DFT results

MACE-MPA-0 (machine-learned potential) predicts that HgLi3 in #225 (+1.6% (110) biaxial strain) has an E(ε) − E(0) of 1.434 meV atom⁻¹ and a mean in-plane stress σ_∥ (positive = tensile) of 0.789 GPa.